Calculated properties

- interstitial H close to the interface of HfO2 on the Ga-terminated (001) surface of GaAs, 2.5 Å into the GaAs from interface 2, the lower cation-terminated (001) face of GaAs against HfO2, bonded to 1 As at charge +1, bonded to 1 Ga at charge -1: TASK (remark: one site in one model; a metastable level in HSE06; its depth differs with its charge; the same calculation in HSE06 missed its lab check) (0/-1) charge transition level above the VBM of GaAs 0.66 eV
- interstitial H near the pseudomorphic Al0.25Ga0.75As/GaAs(001) interface, 5.6 Å into the Al0.25Ga0.75As from interface 1, bonded to 1 As + 1 Ga at charge +1, bonded to 1 Al at charge -1: DFT (r2SCAN) (remark: one site in one model; a metastable level in HSE06; its depth differs with its charge; the same calculation in HSE06 missed its lab check) (0/-1) charge transition level above the VBM of GaAs 0.00 eV